Calculated properties

1. gaseous MoCl3(NCMe), name: (acetonitrile)trichloromolybdenum: ωB97M-V//ωB97X-D3(BJ) weight of Mo-centered 4d orbitals in the rearranged anion's excess-electron orbital 64 %, weight of Cl-centered 3p orbitals in the rearranged anion's excess-electron orbital 26 %, root-mean-square radius of the orbital occupied by the excess electron in the rearranged anion 1.7 Å